With ωB97M-V//ωB97X-D3(BJ), we obtain for gaseous As(CF3) (name: (trifluoromethyl)arsenic) a GS spin multiplicity of 3.